crystal & system & method & remark & E$_B$(Al 2p3/2) (adsorbate-free surface E$_{vac}$ = 0, calibrated to one experimental line) [eV] \\
\hline
(0001)-oriented AlN with three-quarters of a monolayer of fluorine atoms, referenced to the topmost aluminum layer & surface Al atom (bonded to 3 N, and to Cl of the adsorbate; 1.9 Å below the adsorbate-free surface's top heavy atom) beside reacted SiH2Cl2 (split into ClH2Si (on Al and F) and Cl (on Al)), surface coverage 1.00 nm⁻² & r²SCAN ΔSCF on r²SCAN+rVV10 geometries & its lab check passed, but had no case like this; the slab has an unscreened polarization field; the slab's own field lowers the top's lines by roughly 0.55 eV against the substrate's; its calibration, in a metal, may not carry over; other products may be lower & 80.54 \\